Calculated properties

Crystal & Space group & Case & Theory & Remark & Result & experimental value \\
\hline
monoclinic Cu$_{2}$SiS$_{3}$ & #9 & tin substituting for silicon (SnSi), 1 in 6 & r²SCAN & - & unit cell dimension a 6.369 Å; unit cell dimension b 11.15 Å; c lattice constant 6.359 Å; avg. dopant–NN distance (4 neighbors) 2.430 Å; ΔV$_{atom}$/V$_{atom}$ 2.371 % & - \\
KSb$_{2}$Se$_{4}$ & #2 & neutral antisite selenium on the antimony sublattice (SeSb) (5-fold site), 28-atom cell & DFT-LDA & - & net μ$_{spin}$ per cell 0.956 μB; maximum site-projected spin moment 0.218 μB & - \\
Ni$_{2}$Au$_{3}$CuSn$_{6}$ & #164 & neutral antisite gold on the tin sublattice (AuSn) (site 3 of 3), 36-atom cell, from the pure elements & r²SCAN & - & formation energy 0.71 eV & - \\
ThCo$_{9}$Si$_{2}$ & #141 & neutral vacant silicon site (VSi), 24-atom cell & r²SCAN & - & average outward displacement of the defect's nearest neighbors -0.105 Å; displacement d$_{max}$ of the most displaced host atom 0.183 Å & - \\
ScHfCu & - & (100) film, about 8 Å thick, with Li for the outermost Cu & GGA-PBEsol & - & ⟨d$_{NN}$⟩ 2.800 Å; thickness d from the bottommost to the topmost atom 7.651 Å; nearest-neighbor distance between a substituted site and the rest of the film 3.104 Å & - \\
(0 1 0)-oriented InBi surface & #59 & 8.5 Å film & DFT-LDA & - & calculated band gap 0.00 eV & - \\
ZrTiSe$_{3}$Te & #156 & hafnium substituting for titanium (HfTi), 1 in 4 & r²SCAN+D3(BJ) & doubtful & D(E) averaged from about 0.4 eV below to about 0.4 eV above E$_{F}$ 0.233 states/eV per atom & - \\
Li2CeN2 & P-3m1 & (10-11) surface, 10.7 Å film & PET-OMat-S (machine-learned potential) & - & E$_{surf}$ 0.67 J m-2 & - \\
Si & #11 & substitutional aluminum (AlSi) (site 7 of 9), 1 in 36 & HSE & - & calculated largest E$_{g}$ near the Fermi energy 0.905 eV; calculated energy gap between occupied and unoccupied states 0.000 eV & undoped Si (diamond structure, Fd-3m): band gap 1.1 eV (0 K) \\
La$_{4}$CuZn & #123 & - & r²SCAN+SOC & - & D(E) averaged from about 0.4 eV below to about 0.4 eV above E$_{F}$ 1.211 states/eV per atom & - \\
Ba$_{4}$Ag$_{2}$N & - & (010) film, about 12 Å thick (on the ordered crystal's own axes), with Ca for the outermost Ba & r²SCAN & - & calculated band gap 0.00 eV & - \\
KNaPH & P3m1 & (11-20) surface, 7.4 Å film & HSE & - & E$_{surf}$ 0.36 J m-2 & - \\
Ge$_{2}$Mn$_{2}$Y & I4/mmm & (100) slab, 5.8 Å film & r²SCAN & - & total magnetic moment per atom 1.63 μB per atom & - \\
FrNaTe & #129 & - & PET-MAD-S 1.6 (machine-learned potential) & - & mean atomic volume 41.5 Å³/atom & - \\
Ca$_{3}$Sb$_{2}$S$_{4}$Te$_{2}$ & #166 & phosphorus substituting for sulfur (PS) (next to 3 Ca and 3 Sb), 1 in 16 & r²SCAN+D3(BJ) & - & ΔE$_{sub}$ 2.13 eV & - \\
BaCaRu$_{2}$O$_{8}$ & #2 & - & HSE & - & unit cell dimension a 5.400 Å; c lattice constant 22.55 Å & - \\
Mo$_{7}$Ag & #123 & - & r²SCAN & - & unit cell dimension a 6.300 Å; c lattice constant 3.192 Å & - \\
Pt$_{7}$ZnCu & #149 & - & HSE & - & D(E) averaged from about 0.4 eV below to about 0.4 eV above E$_{F}$ 0.594 states/eV per atom; shear modulus (VRH average) 78.84 GPa; Hill-averaged Young's modulus 213.4 GPa; highest Gamma-point phonon wavenumber of the calculated cell 204.6 cm⁻¹; energy of mixing ΔE$_{mix}$ (reference states: Pt$_{7}$Cu$_{2}$ and Pt$_{7}$Zn$_{2}$, both in space group P-31m) -15.53 meV/atom; ν (Hill average) 0.353 & - \\
TaMoS$_{3}$Se & #26 & sheet, 1 layer & MS0 & doubtful & work function 6.07 eV & - \\
IrRhZn$_{4}$Si$_{2}$ & - & (11-20) film, about 8 Å thick & vdW-DF-C09 & - & work function 4.56 eV & - \\
(0 1 0)-oriented SrLa$_{5}$Au$_{6}$ surface & #65 & 7.9 Å film & GGA-PBEsol & - & E$_{surf}$ 0.87 J m-2 & - \\
Ba$_{2}$UCoO$_{6}$ & #225 & - & GAM & doubtful & D(E) averaged from about 0.4 eV below to about 0.4 eV above E$_{F}$ 0.583 states/eV per atom; spin polarization P close to the Fermi level -64.71 % & - \\
(1 0 0)-oriented rutile CrO$_{2}$ surface & - & 4.4 Å film & vdW-DF-cx & - & work function 5.76 eV & - \\
Sc3IrGa2Al3 & - & (10-10) film, about 12 Å thick (on the ordered crystal's own axes), with Sn for the outermost Ga & GGA-PBEsol & doubtful: the average over energy may be far from the value at the Fermi level itself, and can even change the other way & D(E) averaged from about 0.2 eV below to about 0.2 eV above E$_{F}$ 0.689 states/eV per atom & - \\